DFT results

At the rev-vdW-DF2 level, a bilayer of GaSe-type GaInSe2 (Se-Ga-In-Se from the bottom) on SnSe2 in AbC AbbA stacking (sites lettered from the bottom, anions in capitals, strained to a common lattice) (remark: not checked against measurements) shows a valence band maximum with respect to the top-surface vacuum level of -6.059 eV and a conduction band edge with respect to the vacuum level above the slab of -5.602 eV. According to optB86b-vdW, a bilayer of ZrSSe (Se-Zr-S from the bottom) on HfSe2 in AbC AcB stacking (sites lettered from the bottom, anions in capitals, strained to a common lattice) (remark: not checked against measurements) has a valence band maximum with respect to the top-surface vacuum level of -5.514 eV and a conduction band edge with respect to the vacuum level above the slab of -5.289 eV.